First-principles data

PBEsol run on LaSc3O6 (space group R3) (remark: doubtful) finished: hole mass (harmonic mean over directions) = 2.121 m_e
r2SCAN run on Ag2Al6AsP3Te4 (space group Fmm2) finished: hole mass (harmonic mean over directions) = 0.655 m_e, energy of mixing from AgAl3As2Te2 and AgAl3P2Te2 in the P-4m2 structure = 0.845 meV/atom
r2SCAN+D3(BJ) run on triclinic ordered KInAs0.25P0.75 (space group P1) finished: hole mass (harmonic mean over directions) = 0.914 m_e, energy of mixing from KInP and KInAs in the C2/m structure = 1.177 meV/atom
r2SCAN run on Ga4SeS3Te2 (space group Cm) (remark: doubtful) finished: hole mass (harmonic mean over directions) = 0.625 m_e
LDA run on orthorhombic BiGaO3 (space group Pnma) finished: hole mass (harmonic mean over directions) = 1.157 m_e
TASK run on monoclinic Ba2Sr2SnS5 (space group Cm) (remark: doubtful) finished: hole mass (harmonic mean over directions) = 0.478 m_e
OFR2 run on MoSeTe (space group Pnnm) finished: hole mass (harmonic mean over directions) = 1.321 m_e
mBJ run on monoclinic Sn2SiSe2S2 (space group Cm) (remark: doubtful: the cells may differ in a second way, such as a distortion that only some of them made, so their differences needn't come from the stated change) finished: hole mass (harmonic mean over directions) = 0.538 m_e